Calculated properties

[r2SCAN+rVV10] SrCdSn (P63mc): E_form = -0.65 eV/atom
[r2SCAN] Ni4Al6O15(BO3) (Pm): E_form = -2.21 eV/atom